PBEsol gives a neutral C-on-N antisite (site 2 of 6) in Hf6ZrCN6 (R3m) (56-atom cell, from the pure elements) a formation energy of 1.33 eV.
r2SCAN+D3(BJ)-ATM predicts that neutral interstitial Cu in trigonal Cu3FrS2 (P-3m1) (36-atom cell, from the pure elements) (remark: doubtful: it includes the strain energy of another functional's geometry) has a formation energy of 2.28 eV.
HSE06 gives a neutral C interstitial defect in monoclinic LaNi2ScSn2 (C2/m) (24-atom cell, from the pure elements) (remark: doubtful: it includes the strain energy of another functional's geometry) a formation energy of 1.93 eV.
SevenNet-l3i5 (machine-learned potential) predicts that neutral interstitial Cl in tetragonal Br4Cl2MnTl2 (I4/mmm) (36-atom cell, from the pure elements) (remark: doubtful: the cell's symmetry or starting geometry may have kept it from a lower structure) has a formation energy of 1.00 eV.
HSE06 gives a neutral Ag antisite on the Mg site in trigonal AgAuCuMg3Y3 (P3) (27-atom cell, from the pure elements) (remark: doubtful: it includes the strain energy of another functional's geometry) a formation energy of -0.03 eV.
TM gives a neutral C antisite on the Ge site in monoclinic C5GeSi4Sn2 (P2) (48-atom cell, from the pure elements) (remark: doubtful: it includes the strain energy of another functional's geometry) a formation energy of -1.55 eV.
r2SCAN gives a neutral Te monovacancy (site 2 of 2) in monoclinic PSi2Te3Y6 (C2/m) (36-atom cell, from the pure elements) a formation energy of 4.20 eV.
HSE06 gives a neutral In antisite on the Sn site (next to 3 Ag, 3 In and 6 Sn) in trigonal Ag3In7Sn2 (P3m1) (36-atom cell, from the pure elements) (remark: doubtful: it includes the strain energy of another functional's geometry) a formation energy of -0.07 eV.
MACE-MPA-0 (machine-learned potential) gives a neutral Ge monovacancy (site 3 of 12) in monoclinic ordered Sn0.1875Ge0.75Si0.0625 (Pm) (32-atom cell, from the pure elements) a formation energy of 0.95 eV.
r2SCAN+rVV10 gives a neutral Zr antisite on the Pd site in cubic PdPtZr6 (Pm-3) (32-atom cell, from the pure elements) a formation energy of 2.01 eV.
HSE06 gives a neutral Ti vacancy (site 1 of 2) in HfTi3Si4 (Pmc21) (32-atom cell, from the pure elements) (remark: doubtful: it includes the strain energy of another functional's geometry) a formation energy of 3.73 eV.
PBEsol predicts that a neutral N vacancy in NpN (Fm-3m) (32-atom cell, N-rich) (remark: doubtful) has a formation energy of 3.83 eV.
PBEsol predicts that a neutral S vacancy (next to 1 Cd and 3 Zn) in Cd2Zn3S3Se2 (Cm) (30-atom cell, from the pure elements) has a formation energy of 3.20 eV.
r2SCAN predicts that a neutral Rh monovacancy (site 2 of 2) in tetragonal HfNbRh6 (P4/mmm) (32-atom cell, from the pure elements) has a formation energy of 2.79 eV.
r2SCAN gives a neutral Hf monovacancy in a sheet of Hf2S2Se4Zr (27-atom cell, from the pure elements) (remark: doubtful: the cell, or its vacuum, may be too small for this result) a formation energy of 8.29 eV.
PBEsol predicts that a neutral Mg monovacancy in tetragonal As4Cu3MgSr2 (P-4m2) (40-atom cell, from the pure elements) has a formation energy of 1.62 eV.
LDA gives a neutral As antisite on the Cu site in monoclinic As2CsCu2Rb3 (Pm) (32-atom cell, from the pure elements) (remark: doubtful: it includes the strain energy of another functional's geometry) a formation energy of -0.07 eV.
vdW-DF gives neutral interstitial Zn in orthorhombic GeSr4Zn3 (Pmm2) (32-atom cell, from the pure elements) (remark: doubtful: it includes the strain energy of another functional's geometry) a formation energy of 0.73 eV.
PBEsol predicts that a neutral S monovacancy (4-fold site) in orthorhombic Cd3S2Se2Zn (Amm2) (32-atom cell, from the pure elements) has a formation energy of 1.25 eV.
MACE-MPA-0+D3(BJ) (machine-learned potential) predicts that a neutral Se antisite on the Cd site (site 3 of 4) in monoclinic Cd4S4SeZn (Cm) (30-atom cell, from the pure elements) has a formation energy of 2.67 eV.
LAK gives a neutral Te antisite on the Se site (next to 6 Pb) in rhombohedral Pb3Se2SnTe2 (R3m) (32-atom cell, from the pure elements) (remark: doubtful: it includes the strain energy of another functional's geometry) a formation energy of 0.75 eV.
rev-vdW-DF2 predicts that a neutral Pb monovacancy (site 2 of 4) in triclinic Pb7Se8Sn (P-1) (32-atom cell, from the pure elements) has a formation energy of 2.10 eV.
PET-OMat-S (machine-learned potential) predicts that a neutral Cu monovacancy in tetragonal BaCuPS4 (I-4) (28-atom cell, from the pure elements) has a formation energy of 0.24 eV.
PBEsol predicts that a neutral In monovacancy (site 1 of 2) in tetragonal Ag12CuIn3 (P4/mmm) (32-atom cell, from the pure elements) (remark: doubtful) has a formation energy of 1.10 eV.
r2SCAN+SOC gives a neutral As antisite on the Al site (site 4 of 4) in orthorhombic Al6AsSb5 (Pmm2) (48-atom cell, from the pure elements) (remark: doubtful: it includes the strain energy of another functional's geometry) a formation energy of 1.74 eV.
PBEsol predicts that a neutral Al monovacancy in orthorhombic AlGa5P4Sb2 (Pmm2) (48-atom cell, from the pure elements) (remark: doubtful) has a formation energy of 4.00 eV.
HSE06 gives a neutral Al-on-As antisite (next to 2 Al and 2 Ga) in Ga4AlP3As2 (Cm) (30-atom cell, from the pure elements) (remark: doubtful: it includes the strain energy of another functional's geometry) a formation energy of 3.89 eV.
LDA predicts that a neutral H interstitial in Cd3Hg3Se2Te4 (P1) (24-atom cell, from the pure elements) (remark: doubtful: it includes the strain energy of another functional's geometry) has a formation energy of 0.72 eV.
PET-MAD-S 1.6 (machine-learned potential) gives a neutral In monovacancy (next to 4 As) in orthorhombic As5Ga5In2P2 (Imm2) (28-atom cell, from the pure elements) a formation energy of 3.42 eV.
r2SCAN+SOC gives a neutral Au monovacancy in orthorhombic Au2Ga2HfLa (Amm2) (24-atom cell, from the pure elements) a formation energy of 2.26 eV.
r2SCAN predicts that a neutral Y-on-Al antisite (9-fold site) in Y3PdAl5 (P31m) (27-atom cell, from the pure elements) has a formation energy of 3.22 eV.
SevenNet-l3i5+D3(BJ) (machine-learned potential) gives a neutral H vacancy in LiF2H (P63/mmc) (32-atom cell, from the pure elements) a formation energy of 3.24 eV.